Calculated properties

* the gas-phase dissociative electron attachment e⁻ + GeH3 → GeH2⁻ + H: ωB97M-V//ωB97X-D3(BJ) (remark: not checked against measurements) minimum energy thermochemically required for the reaction at 0 K 1.35 eV
* amorphous mixed oxide of indium, gallium and zinc in the atomic proportions 2:1:1, O atom (bonded to 1 In and 3 Zn; to 1 In and 2 Zn without the defect; 3.60 Å from the defect) at an O vacancy holding one H (charge -1; as H on metal; the missing O was bonded to 3 In and 1 Zn; nearest metals Zn at 1.8 Å, In at 2.2 Å, In at 2.7 Å, In at 2.8 Å and In at 3.4 Å): HSE06 on r²SCAN geometries (remark: such values missed their lab check; a learned potential made the glass; it may ionize in a larger cell; metals trap two of the electrons, and in HSE06 such forms are almost never as stable as charge +1) C_Q (e²qQ/h) of ¹⁷O -2.69 MHz
* β-Si3N4 (0001) facet functionalized with NH2 at 6.0/nm² and NH at 6.0/nm², surface N atom (bonded to H and Si, and to Si of the adsorbate; donating an H bond to N; level with the adsorbate-free surface's top heavy atom) beside the adsorbed product of the step N-H* + Si(nPr)Cl3 → N-Si(nPr)Cl2* + HCl, surface coverage 0.67 nm⁻²: r²SCAN ΔSCF on r²SCAN+rVV10 geometries (remark: its lab check passed, but had no case like this; the product may have lower forms) N 1s core ionization energy (relative to the vacuum level of the surface with no adsorbate, calibrated using one experimental peak) 401.53 eV, XPS chemical shift of N 1s from the substrate component 1.11 eV, N 1s core-level shift excluding final-state screening, relative to the same line of the substrate 0.76 eV, N 1s core-level shift from the substrate line (final-state part only) 0.35 eV
* amorphous mixed oxide of indium, gallium and zinc in the atomic proportions 2:1:2, O atom (neighbours Zn at 1.98 Å (which has 4 O), In at 2.12 Å (6 O), In at 2.14 Å (3 O); 3.44 Å from the defect) at an O vacancy holding one H (charge 0; as H on metal; the missing O was bonded to 2 In and 1 Ga; nearest metals Ga at 1.6 Å, In at 1.8 Å, In at 3.2 Å, Ga at 3.2 Å and Zn at 3.5 Å): r2SCAN meta-GGA (remark: not checked against measurements; a learned potential made the glass; this form is never the stable one in HSE06) ¹⁷O isotropic hyperfine coupling constant -38.0 MHz, ¹⁷O HFC tensor principal value of least magnitude -23.2 MHz, ¹⁷O hyperfine tensor eigenvalue of second-largest magnitude -23.6 MHz, principal ¹⁷O hyperfine coupling constant of largest magnitude -67.3 MHz
* V_O–N complex (2 N in place of 2 O next to the vacancy) near the a-SiO2/a-InGaZnO4 interface in model 2, 1.3 angstroms inside the InGaZnO4 (amorphous) from interface 2: HSE06 hybrid DFT (remark: one site in one model) M_tot (spin) for charge state +1 1 μB, largest Hirshfeld atomic magnetic moment, on N, in charge state +1 0.83 μB
* aqueous-phase ligand exchange [Ni(H2O)6]²⁺ + C7H5N2⁻ → [Ni(C7H5N2)(H2O)5]⁺ + H2O, ligand, in any protonation state: benzimidazole: r²SCAN-D4/SMD//B3LYP-D4 with no outer waters (remark: the same calculation in ωB97M-V/SMD missed its lab check; the method's mean absolute error on like measurements is 8.8 log units) lg K for complex formation at 25 °C 9.7
* an O vacancy with 2 N in place of 2 O beside it near the interface of amorphous HfO2 on amorphous In3GaZn2O8, 0.5 Å into the amorphous In3GaZn2O8 from interface 1: HISS (remark: one site in one model; the glass itself may hold the carrier; the same calculation in HSE06 missed its lab check) E_t − E_v (0/-2), a-In3GaZn2O8 2.88 eV
* Si(100)-(2×1) slab fully F-capped at the dimers, one F per dimer atom, etch step (*Si)2SiF2 → the surface without it + SiF2(g) (SiF2 leaving; once the site has reacted with 1 F2), 1.18 nm² supercell: transition-state theory on RPBE//r²SCAN+rVV10 (remark: r2SCAN+rVV10 missed its lab check on barriers; the products lie above the transition state; the saddle may be that of another motion) log10 of the rate constant for crossing the barrier (in s⁻¹) at 25 °C -21.1, log10 of the rate constant for crossing the barrier (in s⁻¹) at 250 °C -5.4, log10 of the rate constant for crossing the barrier (in s⁻¹) at 600 °C 2.9
* non-crystalline SiO2 with 4.1 surface OH groups per square nanometer, reaction [CH3O3S]* + HfCl4 → Cl* + [CH3O3S]HfCl3 at a full inhibitor layer of methanesulfonic acid (bound by MeSO3H + OH* → CH3SO3* + H2O; 3.4 per nm²), surface cell area 1.45 nm²: r²SCAN+rVV10 (remark: one patch of a glass that a learned potential made; the slab has a lower form) q_B(reacting Si, TS) from Bader charge analysis 3.29 e, q_B(reacting O, TS) from Bader charge analysis -1.47 e, q_B(reacting Hf, TS) from Bader charge analysis 2.57 e, q_B(reacting Cl, TS) from Bader charge analysis -0.71 e
* bare W(110) slab, reaction Hf(OtBu)4 → C16H35HfO4* + H* (by C-H scission; Hf(OtBu)4 = tetrakis(tert-butoxo)hafnium) at a full inhibitor layer of butanal (bound by butanal → C4H7O* + ½ H2; 4.0 per nm²), less one molecule per cell,, surface cell area 1.48 nm², p = 10 Pa: transition-state theory on optB88-vdW//r²SCAN+rVV10 (remark: not checked against measurements; assumes that the H is carried off; with estimated vibrations) log10 of the net rate per site in s⁻¹ at 150 °C, ignoring competing reactions -1.3, log10 of the net rate per site in s⁻¹ at 250 °C, ignoring competing reactions -2.4, log10 of the net rate per site in s⁻¹ at 350 °C, ignoring competing reactions -3.2
* the gas-phase dissociative ionization e⁻ + B(SiH3)Cl2 → BCl2⁺ + SiH3 + 2 e⁻: CCSD(T)//ωB97X-D3(BJ) (remark: not checked against measurements) minimum energy thermochemically required for the reaction at 0 K 11.01 eV
* added chlorine atom in amorphous WSi2, mean across supercells, equilibrium occupancy θ = 0.5 at the most stable site, ideal Cl2 gas: r2SCAN meta-GGA (remark: not checked against measurements; the glass itself settled at a site, which makes this unsure; a site's energy may be too low, if the glass itself settled; a most stable site has a host atom moved to another place, and a lower one may have been missed; a learned potential made the glass) decadic logarithm of the 25 °C gas pressure in bars 34.1, decadic logarithm of the 100 °C gas pressure in bars 29.2, decadic logarithm of the 400 °C gas pressure in bars 20.3